Computed values

At the r2SCAN level, β-Ga2O3 [C2/m] shows a bulk modulus B0 of 182 GPa. Experimentally, Ga2O3 (C2/m) has a bulk modulus of 185 GPa (β, Voigt average from measured single-crystal stiffnesses).
At the r2SCAN+rVV10 level, rhombohedral Sr2CuO2Cl [R-3m] shows a bulk modulus B0 of 58 GPa.
According to r2SCAN, cubic TiSi31 [I-43m] has a bulk modulus B0 of 93 GPa.
According to r2SCAN, cubic Si31Bi [I-43m] has a bulk modulus B0 of 93 GPa.